DFT results

DFT-r2SCAN predicts that CaAg3Ga2 (Cmmm) (-2% biaxial strain in the (001) plane) (remark: doubtful) has an energy relative to the unstrained cell of 7.103 meV/atom.
DFT-PBEsol predicts that ordered K$_{0.25}$Rb$_{0.75}$ClF (Amm2, orthorhombic) (+5.4% [001]/[100] shear strain) has an energy relative to the unstrained cell of 0.885 meV/atom and a shear stress of 0.224 GPa.
DFT-r2SCAN predicts that Ba$_2$SnPbO$_6$ (C2/m, monoclinic) (+1% strain applied along the [100] axis) has an energy relative to the unstrained cell of 0.901 meV/atom and a uniaxial stress, positive in tension of 1.933 GPa.
MACE-MPA-0+D3(BJ) (machine-learned potential) predicts that Pb$_3$SnO$_6$ (R$\bar{3}$, rhombohedral) (-1% strain applied along the [11$\bar{2}$0] axis) has an energy relative to the unstrained cell of -4.065 meV/atom and a uniaxial stress, positive in tension of 0.463 GPa.
PET-OMat-S (machine-learned potential) predicts that hexagonal Gd2O3 (P-3m1) (-3.6% biaxial strain in the (10-10) plane) has an energy relative to the unstrained cell of 14.05 meV/atom and a mean in-plane stress, positive in tension of -4.596 GPa.
PET-OMAD-S (machine-learned potential) gives In2Ga2N3As (Pmm2) (+2.4% biaxial strain in the (010) plane) an energy relative to the unstrained cell of 10.56 meV/atom and a mean in-plane stress, positive in tension of 4.207 GPa.
DFT-PBEsol gives ordered BeCdZn$_{0.5}$Hg$_{0.5}$S$_3$ (Cm, monoclinic) (+1.5% [100]/[010] shear strain) an energy relative to the unstrained cell of 0.249 meV/atom and a shear stress of 0.264 GPa.
DFT-r2SCAN predicts that Cs3TlF4 (R3m) (-1% biaxial strain in the (0001) plane) has an energy relative to the unstrained cell of 0.538 meV/atom and a mean in-plane stress, positive in tension of -0.328 GPa.
DFT-PBEsol predicts that B$_3$NP$_2$ (Imm2, orthorhombic) (-1.5% strain applied along the [010] axis) has an energy relative to the unstrained cell of 3.334 meV/atom and a uniaxial stress, positive in tension of -7.480 GPa.
r2SCAN+rVV10 gives Al2AsSb (P3m1) (-1% biaxial strain in the (0001) plane) an energy relative to the unstrained cell of 2.452 meV/atom and a mean in-plane stress, positive in tension of -1.519 GPa.
PBEsol+D3(BJ) predicts that ordered Mg$_{0.25}$Cd$_{0.25}$Zn$_{0.5}$S (P$\bar{4}$2m, tetragonal) ((001)-plane biaxial strain: -1%) has an energy relative to the unstrained cell of 0.988 meV/atom and a mean in-plane stress, positive in tension of -0.699 GPa.
r2SCAN+D4 gives Be3ZnSe4 (P-43m) (+0.5% biaxial strain in the (110) plane) an energy relative to the unstrained cell of 0.474 meV/atom and a mean in-plane stress, positive in tension of 0.809 GPa.
r2SCAN+rVV10 gives BaZnO$_2$ (P3$_1$21, trigonal) (-3% strain applied along the [1$\bar{1}$00] axis) an energy relative to the unstrained cell of 4.302 meV/atom and a uniaxial stress, positive in tension of -2.754 GPa.
rev-vdW-DF2 predicts that MgGeN$_2$ (R3m, rhombohedral) (+1% strain applied along the [0001] axis) has an energy relative to the unstrained cell of 1.003 meV/atom and a uniaxial stress, positive in tension of 2.756 GPa.
MS-PBEl predicts that GaBP$_2$ (P3m1, trigonal) (+2% strain applied along the [1$\bar{1}$00] axis) (remark: doubtful: the cell may not be fully relaxed) has an energy relative to the unstrained cell of 3.154 meV/atom and a uniaxial stress, positive in tension of 3.591 GPa.
EAM (force field) gives Pt3Au2 (P-3m1) (+2% biaxial strain in the (11-20) plane) an energy relative to the unstrained cell of 10.13 meV/atom and a mean in-plane stress, positive in tension of 4.995 GPa.